{"formula": "C2H5* dissociation to C2H4* + H* at the (111) surface of platinum", "xc": "RPBE//rev-vdW-DF2", "activation energy (E_a) relative to the adsorbed reactant state [eV]": 0.82}
{"formula": "amorphous In-Ga-Zn-O (In:Ga:Zn = 2:1:2)", "case": "O atom (bonded to 3 In and 1 Zn; 3.94 Å from the defect) at an O vacancy (charge 0; the missing O was bonded to 3 In; nearest metals In at 1.8 Å, In at 1.9 Å, In at 2.5 Å, In at 3.2 Å and Zn at 3.5 Å)", "xc": "r2SCAN", "remark": "not checked against measurements; a learned potential made the glass; with the core hole its sign may differ", "O 1s BE shift (initial state only) vs. mean O BE of the defect-free film [eV]": -0.26, "initial-state chemical shift of the O 1s XPS binding energy from the same atom's defect-free value [eV]": -0.11}